With r²SCAN+rVV10, we obtain for the band of the Si-Cl stretch of Cl bonded to Si (one mode per cell) at the reacting site before the step Cl* + H* → HCl(g) (with both atoms from the first of two neighbouring top atoms that aren't dimerised (SiH-Cl and GeH-H); each site atom also has an outer H) on Si(001)-2×1 with all other surface sites capped by H (in-plane cell area of 2.4 nm²) a d_avg of the bonds involved in the stretching mode of 2.072 Å and a bond-parallel Cartesian force constant k_∥ between the two bonded atoms of 13.7 eV/Å². With rev-vdW-DF2, we obtain for the band of the antisymmetric N-H stretch of NH2 bonded to two Hf (2 modes per cell) at the reacting site before the step N-H* + MoO2Cl2 → N-MoO2Cl* + HCl on aminated monoclinic HfO2(001) with 3.8 bridging NH2 and 3.8 bridging OH per square nanometre (in-plane cell area of 1.1 nm²) a d_avg of the bonds involved in the stretching mode of 1.023 Å. With r²SCAN+rVV10, we obtain for the band of the C-H stretch of CH bonded to two C and Hf (5 modes per cell) at the reacting site after the step O-Hf(C5H5)(NMe2)(OH)* + H2O → O-Hf(C5H5)(OH)2* + HNMe2 (earlier: HfCp(NMe2)3 binds at O-H and loses NMe2 as HNMe2, then H2O replaces the grafted group's NMe2 with OH, releasing HNMe2) on hydroxylated α-cristobalite SiO2(101) (single silanols, 4.9 OH/nm²) (in-plane cell area of 1.6 nm²) (remark: the product may have lower forms) a d_avg of the bonds involved in the stretching mode of 1.082 Å and a bond-parallel Cartesian force constant k_∥ between the two bonded atoms of 33.6 eV/Å². Calculations on the band of the Al-N stretch of NH2 bonded to Al (2 modes per cell) at the reacting site after the step N-H* + Hf(NMe2)4 → N-Hf(NMe2)3* + HNMe2 on AlN(10-10), with one NH2 on each top Al and one H on each top N (0.9 nm² cell) with PBEsol (remark: the product may have lower forms) yield a d_avg of the bonds involved in the stretching mode of 1.840 Å. With PBEsol, we obtain for the band of the symmetric Ru-N stretch of NH bonded to three Ru (one mode per cell) at the reacting site after the step NH2* → NH* + H* (earlier: NH2 is adsorbed alone) on pristine Ru(0001) (in-plane cell area of 1.0 nm²) (remark: the product may have lower forms) a d_avg of the bonds involved in the stretching mode of 1.997 Å. With r²SCAN+rVV10, we obtain for the band of the O-C stretch of CH2 bonded to two Mo and O (one mode per cell) at the reacting site after the step OMe* → H2C=O* + H* (earlier: OMe is adsorbed alone) on pristine Mo(110) (in-plane cell area of 1.1 nm²) (remark: the product may have lower forms) a d_avg of the bonds involved in the stretching mode of 1.429 Å, a bond-parallel Cartesian force constant k_∥ between the two bonded atoms of 16.4 eV/Å² and a weight of the assigned motion in the band of 80 %. With PBEsol, we obtain for the band of the O-H stretch of hydrogen-bonded OH bonded to two Al (the lower in wavenumber of 2 such; one mode per cell) at the reacting site after the step O-SiMe3* + ZnEt2 → O-ZnEt* + SiMe3Et (earlier: SiMe3(NMe2) binds at O-H and loses NMe2 as HNMe2) on OH-terminated α-Al2O3(0001) with 15.3 bridging OH nm⁻² (in-plane cell area of 1.4 nm²) (remark: another conformer than in r2SCAN+rVV10; the product may have lower forms) a d_avg of the bonds involved in the stretching mode of 0.996 Å. Calculations on the band of the C-H stretch of CH3 bonded to N (mixed with the antisymmetric C-H stretch of CH3 bonded to N; the higher in wavenumber of 2 such; 2 modes per cell) at the reacting site after the step SiMe3(NMe2) → SiMe3* + NMe2* on bare Al(111) (1.1 nm² cell) with rev-vdW-DF2 (remark: the product may have lower forms) yield a d_avg of the bonds involved in the stretching mode of 1.111 Å. With r²SCAN+rVV10, we obtain for the band of the N-H stretch of hydrogen-bonded NH2 bonded to Si (one mode per cell) at the reacting site before the step N-HfCl(NH2)2* + NH3 → N-Hf(NH2)3* + HCl (earlier: HfCl4 binds at N-H and loses Cl as HCl, then NH3 replaces the grafted group's Cl with NH2, releasing HCl (twice)) on (0001) face of beta-Si3N4 carrying 6.0 NH2 sites and 6.0 NH sites per nm² (in-plane cell area of 1.5 nm²) a d_avg of the bonds involved in the stretching mode of 1.025 Å, a bond-parallel Cartesian force constant k_∥ between the two bonded atoms of 36.8 eV/Å² and a hydrogen-to-nitrogen distance in the hydrogen bond of 2.13 Å. With PBEsol, we obtain for the band of the O-H stretch of hydrogen-bonded OH bonded to In and Zn (one mode per cell) at the reacting site before the step O-H* + O-SiH2(NHtBu)* → (O)2SiH2* + tBuNH2 (earlier: SiH2(NHtBu)2 binds at O-H and loses NHtBu as tBuNH2) on OH-terminated amorphous InGaZnO4 (6.9 OH nm⁻²) (in-plane cell area of 1.2 nm²) (remark: one small patch, and a learned potential made the glass) a d_avg of the bonds involved in the stretching mode of 0.987 Å. Calculations on the band of the S-H stretch of weakly hydrogen-bonded SH2 bonded to Zn (the highest in wavenumber of 4 such; one mode per cell) on ZnS(110) (B3 structure) with a partially dissociated H2S layer (1:1 with surface Zn, one-third present as SH + H) (in-plane cell area of 1.2 nm²) with r²SCAN+rVV10 yield a d_avg of the bonds involved in the stretching mode of 1.360 Å, a bond-parallel Cartesian force constant k_∥ between the two bonded atoms of 21.8 eV/Å² and a hydrogen-to-sulfur distance in the hydrogen bond of 2.46 Å. Calculations on the band of the Hf-O stretch of O bonded to Hf and two Zr (one mode per cell) at the reacting site after the step O-H* + HfCl4 → O-HfCl3* + HCl on (-111) facet of monoclinic ZrO2 hydroxylated to 4.5 bridging OH sites per nm² (in-plane cell area of 1.3 nm²) with PBEsol (remark: the product may have lower forms) yield a d_avg of the bonds involved in the stretching mode of 2.010 Å. Calculations on the band of the symmetric C-H stretch of CH3 bonded to N (one mode per cell) at the reacting site after the step SiMe3(NMe2) → SiMe3* + NMe2* on bare p(2x2) Ge(100) slab with buckled Ge–Ge dimers (in-plane cell area of 1.3 nm²) with r²SCAN+rVV10 (remark: the product may have lower forms) yield a d_avg of the bonds involved in the stretching mode of 1.102 Å and a bond-parallel Cartesian force constant k_∥ between the two bonded atoms of 27.0 eV/Å². Calculations on the band of the symmetric C-H stretch of CH3 bonded to C (the higher in wavenumber of 2 such; one mode per cell) at the reacting site after the step ZnEt2 → ZnEt* + Et* on pristine Rh(111) (in-plane cell area of 1.0 nm²) with rev-vdW-DF2 (remark: the product may have lower forms) yield a d_avg of the bonds involved in the stretching mode of 1.105 Å. With PBEsol, we obtain for the band of the C-H stretch of CH bonded to two C and Ru (5 modes per cell) at the reacting site after the step RuCp2 → Ru(C5H5)* + C5H5* on bare W(110) (1.1 nm² cell) (remark: the product may have lower forms) a d_avg of the bonds involved in the stretching mode of 1.091 Å. Calculations on the band of the O-H stretch of weakly hydrogen-bonded OH bonded to two La (mixed with the O-H stretch of OH bonded to three La; one mode per cell) on hydroxylated h-La2O3(0001) slab carrying 10.0 OH groups per nm² (in-plane cell area of 1.2 nm²) with r²SCAN+rVV10 (remark: one of several forms of this termination) yield a d_avg of the bonds involved in the stretching mode of 0.962 Å, a bond-parallel Cartesian force constant k_∥ between the two bonded atoms of 49.5 eV/Å² and a hydrogen-to-oxygen distance in the hydrogen bond of 2.56 Å. With PBEsol, we obtain for the band of the Ir-C stretch of CH2 bonded to C and Ir (one mode per cell) at the reacting site before the step Et* + H* → C2H6 (earlier: C2H6 dissociates at a bond to H) on pristine Ir(111) (in-plane cell area of 1.0 nm²) a d_avg of the bonds involved in the stretching mode of 2.119 Å.